DFT results

r2SCAN run on ScMnAu4 (space group P4/mmm, No. 123) finished: average Bader volume of Sc = 10.1 Å³, average Bader volume of Mn = 11.3 Å³, average Bader volume of Au = 21.1 Å³
r2SCAN run on Y4PtGe8 (space group Pmm2, No. 25) finished: average Bader volume of Y = 15.7 Å³, average Bader volume of Pt = 23.1 Å³, average Bader volume of Ge = 23.2 Å³
r2SCAN run on In2TiO5 (space group Cmcm) finished: average Bader volume of In = 12.4 Å³, average Bader volume of Ti = 7.3 Å³, average Bader volume of O = 14.9 Å³
r2SCAN run on Y3ScS6 (space group P21/m, No. 11) finished: average Bader volume of Y = 14.4 Å³, average Bader volume of Sc = 10.3 Å³, average Bader volume of S = 28.1 Å³
r2SCAN run on Y5CuS4 (space group C2/m, No. 12) finished: average Bader volume of Y = 15.6 Å³, average Bader volume of Cu = 29.4 Å³, average Bader volume of S = 27.2 Å³
r2SCAN+rVV10 run on Cs2Cu2ThSe4 (space group C2/m, No. 12) finished: average Bader volume of Cs = 36.3 Å³, average Bader volume of Cu = 14.8 Å³, average Bader volume of Th = 21.5 Å³, average Bader volume of Se = 32.6 Å³
r2SCAN run on TiCuGe (space group P-62m, No. 189) finished: average Bader volume of Ti = 11.1 Å³, average Bader volume of Cu = 13.3 Å³, average Bader volume of Ge = 19.1 Å³
r2SCAN run on CaZnGe (space group P63/mmc) finished: average Bader volume of Ca = 14.4 Å³, average Bader volume of Zn = 19.6 Å³, average Bader volume of Ge = 30.8 Å³